crystal & space group & functional & net magnetization [μ_B/atom] \\
\hline
cubic MnFe₃N₄ & P-43m & HSE06 hybrid DFT & 0.33 \\
trigonal CrPtGa & P3m1 & MS2 & 1.29 \\